Computed values

GePb2Si2C4Sn (space group P1, triclinic), ε_[001] = -1%, uniaxial / PET-MAD-S 1.6 (machine-learned potential) / lowest optical phonon frequency at Γ (imaginary shown as negative): 85.35 1/cm
Hf3GeO8 (space group I-42m, tetragonal) / r²SCAN / lowest optical phonon frequency at Γ (imaginary shown as negative): 89.36 1/cm / isotropic average of the lattice thermal conductivity tensor at 300 K: 3.665 W m-1 K-1 / lattice contribution to the thermal conductivity normal to the c axis at 300 K: 3.915 W m-1 K-1 / lattice thermal conductivity κL along c at 300 K: 3.165 W m-1 K-1 / average lattice thermal conductivity of the isotopically pure crystal at 300 K: 3.674 W m-1 K-1
Mg2Si2P2SbAs (space group P1) / HSE / calculated electronic band gap: 1.58 eV
ZnTlAlSeTe3 (space group P1) / PET-OMAD-S (machine-learned potential) / ΔHf: -0.33 eV/atom